Calculated properties

transition-state theory on rev-vdW-DF2//r2SCAN+rVV10 run on TiN(100) (clean surface), reaction MoCl5 → MoCl4* + Cl* at a full inhibitor layer of phenol (bound by phenol → C6H5O* + ½ H2; 5.6 per nm²), 1.78 nm² cell, gas at 10 Pa (remark: not checked against measurements; from a constrained structure, not a true saddle; its electronic state is in doubt; the adsorbed precursor is ionized, so this holds only at about one per cell; the final products' energy is unknown; the top may be a constrained point on the way into the layer; with estimated vibrations) finished: common logarithm of the net per-site reaction rate in s⁻¹ at 250 °C, competition from other reactions ignored = -43.2, common logarithm of the net per-site reaction rate in s⁻¹ at 400 °C, competition from other reactions ignored = -34.1, common logarithm of the net per-site reaction rate in s⁻¹ at 550 °C, competition from other reactions ignored = -28.3
rev-vdW-DF2//r2SCAN+rVV10 run on a-HfO2 with an OH site density of 6.7 sites/nm², reaction O-H* + Hf(NMe2)4 → O-Hf(NMe2)3* + HNMe2 (Hf(NMe2)4 = tetrakis(dimethylamido)hafnium) at a full inhibitor layer of (3-aminopropyl)triethoxysilane (bound by APTES + H* → SiC7H18NO2* + C2H6O; 1.7 per nm²), 1.19 nm² cell (remark: not checked against measurements; from a constrained structure, not a true saddle; one patch of a glass that a learned potential made; the true top may be higher) finished: transition-state energy relative to the separated reactants = 0.88 eV, barrier height measured from the adsorbed state = 1.67 eV
transition-state theory on optB88-vdW//r2SCAN+rVV10 run on bare Cu(111) surface, reaction [C5H4N]* + Ru(chd)(CO)3 → [C5H4N]Ru(chd)(CO)2* + CO (Ru(chd)(CO)3 = tricarbonyl(1,3-cyclohexadiene)ruthenium) at a full inhibitor layer of pyridine (bound by pyridine → C5H4N* + ½ H2; 4.7 per nm²), less one molecule per cell,, 1.48 nm² cell, gas at 10 Pa (remark: not checked against measurements; from a constrained structure, not a true saddle; with estimated vibrations) finished: lg(k/s⁻¹) for the reaction starting from the adsorbed state, 250 °C = -16.9
r2SCAN+rVV10 run on bare W(110) surface, reaction C3H4F3S* → C3H4F3* + S* at a full inhibitor layer of CF3C2H4SH (bound by CF3C2H4SH → C3H4SF3* + ½ H2; 6.1 per nm²), 1.48 nm² cell (remark: the top and products are at different molecules of the layer) finished: S–C separation at the saddle point for the bond that breaks = 2.37 Å, lower bound on the magnitude of the imaginary vibrational frequency at the transition state = 199 cm^-1, ΔE_ZPE‡ = -0.06 eV